Calculated properties

Q: What does LAK with a full core hole on r2SCAN geometries give for an O atom (neighbours Ga at 1.85 Å (which has 5 O), Zn at 1.92 Å (4 O), In at 2.22 Å (6 O)) in a-InGaZnO₄ model prepared by cooling at 3 K/ps (defect-free, melt-quenched sample 5, broadened by 1 eV, energy scale aligned to the experimental peak of ZnO) (remark: not checked against measurements; a learned potential made the glass)?
A: The peak cross-section of the O K-edge absorption (1st of 3 peaks) is 1.42 Mb, the peak cross-section of the O K-edge absorption (2nd of 3 peaks) is 0.72 Mb and the peak cross-section of the O K-edge absorption (3rd of 3 peaks) is 0.42 Mb.